{"compound": "VRhAs", "space_group": "Pnma", "method": "r2SCAN meta-GGA", "hole effective mass along [100] [m₀]": 0.60, "hole effective mass along [010] [m₀]": 1.1, "effective mass of holes in the c direction [m₀]": 1.1}
{"compound": "CNiV₃", "space_group": "P2₁/m, no. 11", "method": "r2SCAN meta-GGA", "EFG tensor eigenvalue V_zz for Ni [×10²¹ V/m²]": -2.49, "Ni-site field-gradient asymmetry parameter": 0.07, "Ni quadrupolar coupling constant C_Q (absolute value) [MHz]": 9.75, "highest pure quadrupole resonance frequency of nickel [MHz]": 4.88, "EFG tensor eigenvalue V_zz for C [×10²¹ V/m²]": 0.30, "C-site field-gradient asymmetry parameter": 0.16}
{"compound": "CeNiO₆Pu", "space_group": "P-31c, no. 163", "method": "r2SCAN+U", "magnetic moment per atom [μB per atom]": 0.4}
{"compound": "MgS₄SnTl₂", "space_group": "I-42m, no. 121", "method": "r2SCAN+rVV10", "S 3p electron count per atom (filled states)": 4.8, "centroid of the occupied S 3p PDOS (E_VBM = 0) [eV]": -2.34}
{"compound": "GeIrNi₂", "space_group": "P4/mmm, no. 123", "method": "r2SCAN meta-GGA", "B_0 [GPa]": 237}
{"compound": "filled skutterudite LaP₁₂Ru₄", "method": "r2SCAN meta-GGA", "La 5d electron count per atom (filled states)": 2.1, "centre of gravity of the occupied La 5d states with respect to the Fermi energy [eV]": -4.13, "La 4f electron count per atom (filled states)": 0.3, "centre of gravity of the occupied La 4f states with respect to the Fermi energy [eV]": -1.87, "Ru 4d electron count per atom (filled states)": 7.4, "centre of gravity of the occupied Ru 4d states with respect to the Fermi energy [eV]": -2.36}
{"compound": "CaHfIrO₆", "space_group": "P-31c, no. 163", "method": "r2SCAN meta-GGA", "G [GPa]": 50.8, "Young's modulus E [GPa]": 132, "Poisson's coefficient ν": 0.29, "calculated density [g/cm3]": 7.01, "bulk modulus B [GPa]": 94.4, "elastic anisotropy index Aᵁ": 0.77}
{"compound": "BiCo₄Cu₃O₁₂", "space_group": "Im-3, no. 204", "method": "r2SCAN+U", "volume [Å^3/atom]": 9}
{"compound": "B₄LaMo", "space_group": "Pbam, no. 55", "method": "r2SCAN meta-GGA", "closest B–B contact distance [Å]": 1.75, "minimum molybdenum–boron bond distance d_min [Å]": 2.42, "minimum lanthanum–boron bond distance d_min [Å]": 2.80}
{"compound": "C10H10F6N2PPd", "space_group": "P-1", "method": "r2SCAN+rVV10", "minimum nitrogen–hydrogen bond distance d_min [Å]": 1.01, "minimum hydrogen–carbon bond distance d_min [Å]": 1.08, "minimum nitrogen–carbon bond distance d_min [Å]": 1.15, "closest C–C contact distance [Å]": 1.38, "minimum phosphorus–fluorine bond distance d_min [Å]": 1.61, "minimum nitrogen–palladium bond distance d_min [Å]": 2.08}
{"compound": "As₃Cr₄", "space_group": "Cm, no. 8", "method": "r2SCAN meta-GGA", "Cr 3d electron count per atom (filled states)": 5.0, "centre of gravity of the occupied Cr 3d states with respect to the Fermi energy [eV]": -2.40, "As 4s electron count per atom (filled states)": 1.6, "centre of gravity of the occupied As 4s states with respect to the Fermi energy [eV]": -11.72, "As 4p electron count per atom (filled states)": 3.9, "centre of gravity of the occupied As 4p states with respect to the Fermi energy [eV]": -3.80}
{"compound": "La2Ni4AgP3", "space_group": "P-4m2", "method": "r2SCAN meta-GGA", "Ag 4d electron count per atom (filled states)": 9.7, "centre of gravity of the occupied Ag 4d states with respect to the Fermi energy [eV]": -5.63, "P 3p electron count per atom (filled states)": 3.8, "centre of gravity of the occupied P 3p states with respect to the Fermi energy [eV]": -4.12}
{"compound": "BaBr2·2H2O", "space_group": "C2/c", "method": "r2SCAN shifted to the HSE06 gap", "direct optical absorption onset E_onset at 1 μm⁻¹ [eV]": 5.75, "computed offset of the absorption onset above the band gap [eV]": 0.04, "direct optical absorption onset E_onset at 10 μm⁻¹ [eV]": 6.56, "linear absorption coefficient (direct transitions, 589 nm) [per μm]": 0.00, "ideal solar cell efficiency for a 0.5 μm thick absorber with direct absorption only [%]": 0.0}
{"compound": "Sr4Pd3Ga", "space_group": "Pmm2", "method": "r2SCAN meta-GGA", "Pd 4d electron count per atom (filled states)": 9.7, "centre of gravity of the occupied Pd 4d states with respect to the Fermi energy [eV]": -2.65, "Ga 4s electron count per atom (filled states)": 1.6, "centre of gravity of the occupied Ga 4s states with respect to the Fermi energy [eV]": -6.13, "Ga 4p electron count per atom (filled states)": 2.8, "centre of gravity of the occupied Ga 4p states with respect to the Fermi energy [eV]": -1.70}
{"compound": "Ac₄Ir₂Se", "space_group": "R-3m, no. 166", "method": "r2SCAN+rVV10", "L* value": 66, "color coordinate a*": 12, "b* (CIELAB color)": -2, "colour coordinate C* (CIELAB)": 12}
{"compound": "CsLiP₂S₈U", "space_group": "R-3c, no. 167", "method": "HSE06 hybrid DFT", "computed energy band gap [eV]": 2.7}